gas-phase dissociative electron attachment e⁻ + Si(vinyl)F2 → Si(vinyl)F⁻ + F
functional: PBE0-D3(BJ)//ωB97X-D3(BJ)
remark: not checked against measurements
thermodynamic energy threshold E_thr at 0 K: 4.16 eV

MoO2Br2 + HI → MoO2BrI + HBr TS (protolysis, gas phase), singlet path
functional: ωB97X-D3(BJ)
d(Mo–Br) of the breaking bond: 2.63 Å
bond order (Mayer) of the Mo–Br bond undergoing cleavage: 0.67
d(H–I) of the breaking bond: 1.79 Å
bond order (Mayer) of the H–I bond undergoing cleavage: 0.59
length of the developing molybdenum–iodine bond: 2.84 Å
Mayer bond order of the forming Mo-I bond: 0.66

H_i in a-In-Ga-Zn-O (In:Ga:Zn = 1:4:1), charge -1, with H bonded to In at 1.83 Å, and 2.66 Å from the nearest O
functional: r²SCAN
remark: a learned potential made the glass; this method's wavenumbers just missed their lab check
frequency of the highest harmonic H mode: 1466 1/cm
q_Bader(H): -0.45 e

pristine bixbyite-type In2O3(111) after adsorption of 13.5 H/nm², 1.78 nm² cell
functional: HSE06//r²SCAN+rVV10
remark: a rebuilt layer, which a real surface needn't reach; electrons probably enter the slab's conduction band, so it's sensitive to the cell and method; its electronic state is in doubt
shift of the vacuum level from the unmodified surface, relative to the potential deep in the slab: -0.63 eV

transition state of the gas-phase reaction HfCpCl3 + cyclo[NHSiH2NHSiH2] → Hf(NHSiH2NHSiH2Cl)CpCl2, singlet path; second reactant: a molecular model of a silazane ring of two Si; surface modeled: silicon nitride
functional: ωB97X-D3(BJ)
d(Hf–Cl) of the breaking bond: 2.68 Å
bond order (Mayer) of the Hf–Cl bond undergoing cleavage: 0.42
d(Si–N) of the breaking bond: 2.16 Å
bond order (Mayer) of the Si–N bond undergoing cleavage: 0.49
length of the developing hafnium–nitrogen bond: 2.18 Å
Mayer bond order of the forming Hf-N bond: 0.67

the C40 TaSi2(0001) / 6.7 Cl atoms per nm² / C40 TaSi2(0001) junction, listed from the bottom up, close-packed rows parallel
functional: r²SCAN
remark: an idealized interface
net Bader charge of the Cl normalized to interface area: -4.4 e/nm²

w-AlN:Sc with Sc at 16.7% of cation sites, filling adjacent (0001) cation layers successively, stress-free, Al40Sc8N48 cell, single domain
functional: r²SCAN
piezoelectric coefficient d33: 6.8 pm/V
piezoelectric coefficient d31: -2.7 pm/V
piezoelectric coefficient d15: -3.6 pm/V
effective d33,f of a film clamped by its substrate, along c: 4.71 pm/V

InP (F-43m) with Ge on 6.25% of the P sites (1.2×10²¹ cm⁻³), periodic array of neutral dopants, at the undoped r2SCAN+rVV10 lattice, no spin-orbit coupling
functional: LAK on r²SCAN geometries
remark: the same calculation in HSE06 missed its lab check
calculated ΔEg (undoped host, same hole density, jellium background): 0.018 eV
absorption-edge blueshift for the pristine host with as many holes and a uniform compensating background: 0.477 eV
optical effective mass of the undoped host with the same number of holes in a jellium background: 0.581 m₀
unscreened plasma energy Ep of the host crystal with the same hole density compensated by jellium instead of dopant ions: 1.71 eV